First-principles data

ordered Mg₀.₅Zn₀.₅O in Cm, #8 (-1.5% biaxial strain in the (001) plane) was studied in DFT (PBEsol), where its longest O–neighbour distance in the first coordination sphere equals 1.988 Å and its perpendicular strain ε⊥ along the (001) normal equals 1.610 %.
PZO in Amm2, #38 (-1% biaxial strain in the (010) plane) was studied in DFT (PBEsol), where its longest O–neighbour distance in the first coordination sphere equals 2.199 Å and its perpendicular strain ε⊥ along the (010) normal equals 0.803 %.
NbO₅Ta in Pmn2₁, #31 (+1.5% biaxial strain in the (001) plane) was studied in DFT (PBEsol), where its longest O–neighbour distance in the first coordination sphere equals 2.194 Å and its perpendicular strain ε⊥ along the (001) normal equals -1.233 %.
tungsten(VI) oxide in Pbca, #61 was studied in DFT (PBE), where its longest O–neighbour distance in the first coordination sphere equals 1.963 Å.
Within PBE+D3(BJ), Ge₂HfO₈Ti in Pmm2, #25 (+3% uniaxial strain along [010]) is found to have a longest O–neighbour distance in the first coordination sphere of 2.220 Å and a mean strain normal to the load axis of -0.652 %.
Within DFT (PBE), Ca2ZnO3 in Immm (+2.4% biaxial strain in the (001) plane) is found to have a longest O–neighbour distance in the first coordination sphere of 2.439 Å and a perpendicular strain ε⊥ along the (001) normal of -1.355 %.
M'-type gadolinium tantalate (+2% biaxial strain in the (001) plane) was studied in DFT (PBEsol), where its longest O–neighbour distance in the first coordination sphere equals 1.999 Å and its perpendicular strain ε⊥ along the (001) normal equals -1.383 %.
WIr3O8 in C2/m (-1.5% biaxial strain in the (100) plane) was studied in DFT (PBEsol), where its longest O–neighbour distance in the first coordination sphere equals 2.042 Å.
LaHfNO2 in Pmma (at 9 GPa) was studied in DFT (r2SCAN), where its longest O–neighbour distance in the first coordination sphere equals 2.108 Å and its dilatation ΔV/V equals -4.283 %.
barium metasilicate in Amm2, #38 (+2% biaxial strain in the (001) plane) was studied in DFT (PBEsol), where its longest O–neighbour distance in the first coordination sphere equals 1.782 Å and its perpendicular strain ε⊥ along the (001) normal equals -1.214 %.
Nb₂O₆SrTa in Amm2, #38 (-3% biaxial strain in the (100) plane) was studied in DFT-LDA, where its longest O–neighbour distance in the first coordination sphere equals 2.136 Å and its perpendicular strain ε⊥ along the (100) normal equals 3.016 %.
Within DFT (PBEsol), GeO₆Si₂ in C222, #21 (at 7.5 GPa) (remark: doubtful) is found to have a longest O–neighbour distance in the first coordination sphere of 1.713 Å.
Within DFT (PBEsol), HfNbTi2O8 in Cm (-0.75% biaxial strain in the (001) plane) is found to have a longest O–neighbour distance in the first coordination sphere of 2.312 Å and a perpendicular strain ε⊥ along the (001) normal of 0.561 %.
ordered Sn₀.₅Si₀.₅O₂ in Cmmm, #65 (+1% uniaxial strain along [001]) was studied in DFT (PBE), where its longest O–neighbour distance in the first coordination sphere equals 2.296 Å and its mean strain normal to the load axis equals -0.309 %.
LaLuO₆Y₂ in Cm, #8 (+1.5% biaxial strain in the (100) plane) was studied in DFT (PBE), where its longest O–neighbour distance in the first coordination sphere equals 2.556 Å and its perpendicular strain ε⊥ along the (100) normal equals -1.626 %.
Within DFT (PBEsol), ferroelectric orthorhombic hafnia (-1.5% biaxial strain in the (001) plane) is found to have a longest O–neighbour distance in the first coordination sphere of 2.203 Å and a perpendicular strain ε⊥ along the (001) normal of 1.057 %.
copper gallium oxide in Cmc2₁, #36 (at 7.5 GPa) was studied in DFT (PBEsol), where its longest O–neighbour distance in the first coordination sphere equals 2.056 Å and its dilatation ΔV/V equals -4.973 %.
Within DFT (PBEsol), SnGeSi2O8 in Immm (at 6 GPa) is found to have a longest O–neighbour distance in the first coordination sphere of 1.992 Å and a dilatation ΔV/V of -2.297 %.
stannic oxide in C2, #5 (-1% biaxial strain in the (001) plane) was studied in DFT (PBEsol), where its longest O–neighbour distance in the first coordination sphere equals 1.969 Å and its perpendicular strain ε⊥ along the (001) normal equals 1.081 %.
Ba2SrTi3O9 in Cmmm (+1.6% uniaxial strain along [100]) was studied in DFT (r2SCAN), where its longest O–neighbour distance in the first coordination sphere equals 2.022 Å and its mean strain normal to the load axis equals -0.349 %.
rubidium tungstate in C2/m, #12 (+0.75% biaxial strain in the (001) plane) was studied in DFT (PBEsol), where its longest O–neighbour distance in the first coordination sphere equals 1.785 Å and its perpendicular strain ε⊥ along the (001) normal equals -0.351 %.
Within DFT (r2SCAN), ordered Ge₀.₅Si₀.₅O₂ in Fmmm, #69 (at 12 GPa) is found to have a longest O–neighbour distance in the first coordination sphere of 1.682 Å and a dilatation ΔV/V of -8.627 %.
FO₇Sb₃ in Cmmm, #65 (+2% biaxial strain in the (010) plane) was studied in DFT (PBE), where its longest O–neighbour distance in the first coordination sphere equals 2.129 Å and its perpendicular strain ε⊥ along the (010) normal equals -0.602 %.
BaSrZr2O6 in Cmcm (+0.8% biaxial strain in the (001) plane) was studied in DFT (r2SCAN), where its longest O–neighbour distance in the first coordination sphere equals 2.123 Å and its perpendicular strain ε⊥ along the (001) normal equals -0.522 %.